{"compound": "CSc2", "space_group": "P-3m1, no. 164", "method": "LAK", "D(E) averaged from about 0.2 eV below to about 0.2 eV above E_F [states/eV per atom]": 0.671, "average Fermi velocity [10⁵ m/s]": 2.310}